## orthorhombic BaTiO3(100) on a Xe(100) substrate
r²SCAN+rVV10 results
shortest nearest-neighbour distance across the interface: 3.51 Å

## Fm-3m ThN(100) on F-43m ZnS(110)
r²SCAN+rVV10 results
shortest nearest-neighbour distance across the interface: 2.14 Å
interfacial dipole shift: -2.09 eV

## Gd2BiO2(101) on an AlGaN2(100) [wurtzite (11-20)] substrate
r²SCAN+rVV10 results
shortest nearest-neighbour distance across the interface: 1.76 Å
interfacial dipole shift: -1.29 eV

## P-6m2 NbN(10-12) on I-42m Cu2ZnSiTe4(001)
r²SCAN+rVV10 results
shortest nearest-neighbour distance across the interface: 2.74 Å
interfacial dipole shift: -0.573 eV

## Pm-3m MgAu(110) on R-3c InF3(10-14), fit 4
r²SCAN+rVV10 results
shortest nearest-neighbour distance across the interface: 1.87 Å
interfacial dipole shift: -1.97 eV

## FeNi(100) on a NiSb(0001) substrate, lattice match 2
r²SCAN+rVV10 results
shortest nearest-neighbour distance across the interface: 2.38 Å
contact potential difference (CPD): 0.0509 eV

## NbAs(001) on a TaAs(001) substrate, lattice match 3
r²SCAN+rVV10 results
shortest nearest-neighbour distance across the interface: 2.57 Å
contact potential difference (CPD): 0.0822 eV

## Cmcm ZrGe2(010) on P-421m AgYTe2(100)
r²SCAN+rVV10 results
shortest nearest-neighbour distance across the interface: 2.58 Å
interfacial dipole shift: -1.60 eV

## Hf(0001) on a CaMg2Bi2(0001) substrate
r²SCAN+rVV10 results
shortest nearest-neighbour distance across the interface: 2.89 Å
interfacial dipole shift: 1.49 eV

## Fm-3m ZrN(100) on P212121 BaGeO3(001)
r²SCAN+rVV10 results
shortest nearest-neighbour distance across the interface: 2.21 Å
interfacial dipole shift: 1.02 eV

## CrSb(10-11) on a TlBr(110) substrate, lattice match 2
r²SCAN+rVV10 results
shortest nearest-neighbour distance across the interface: 2.49 Å
interfacial dipole shift: -0.457 eV

## SrTl(100) on a BaZnOS(010) substrate
r²SCAN+rVV10 results
shortest nearest-neighbour distance across the interface: 3.17 Å
interfacial dipole shift: -0.171 eV

## Rh(100) on a Ba4As2O(001) substrate
r²SCAN+rVV10 results
shortest nearest-neighbour distance across the interface: 2.56 Å
interfacial dipole shift: 2.96 eV

## LaH2(111) on a PbTe(111) substrate
r²SCAN+rVV10 results
shortest nearest-neighbour distance across the interface: 3.19 Å
interfacial dipole shift: -0.677 eV

## TiAlN2(001) [rock salt (100)] on a Li3PO4(101) substrate
r²SCAN+rVV10 results
shortest nearest-neighbour distance across the interface: 1.89 Å
interfacial dipole shift: 1.49 eV

## Ga(001) on a K2HgO2(001) substrate
r²SCAN+rVV10 results
shortest nearest-neighbour distance across the interface: 1.94 Å
interfacial dipole shift: 3.08 eV